First-principles data

Cu2ThSb2 in P-3m1
functional: r2SCAN
E$_{form}$: -0.46 eV per atom

Cu2In2SeSTe2 in C2
functional: PBEsol
atomic volume: 25.8 Å^3/atom

cubic AlSr$_3$O in Pm$\bar{3}$m
functional: HSE06
atomic volume: 27.6 Å^3/atom

RbTlPdF3Br in Pm, +2% biaxial strain in the (001) plane, other dimensions held
functional: PBEsol
mean clamped-ion dielectric constant: 3.293
static refractive index n(0) averaged over directions: 1.815